First-principles data

Within RPBE, Cd diffusion along the Σ5 (210)[001] symmetric tilt grain boundary in fcc Cu (remark: the same calculation in r2SCAN missed its lab check) is found to have an energy of substitutional Cd relative to the lowest-energy Cd configuration there of 0.08 eV and an energy of the Cd_Cu–v_Cu pair above the most favourable Cd configuration there of 0.00 eV.